MoNi2Ga [P4/mmm, no. 123] was studied in RPA@r²SCAN, where its enthalpy of formation equals -0.17 eV/atom.